First-principles data

When Pt2GeSn in Pmmn is calculated with HSE12, the calculated energy band gap is 0.0 eV.

We ran PET-OMat-S (machine-learned potential) on La2Zn5In3 in P-4m2 and found that its frequency of the lowest Γ-point optical mode (negative values denote imaginary frequencies) is 25.49 cm-1.

When NbCoPb in P-62m is calculated with DFT-PBEsol, the E_form is 0.3 eV per atom.

We ran DFT-HSE06 on W2VSe4Te2 in P3m1 and found that its largest local magnetic moment (spin contribution) is 1.309 μ_B.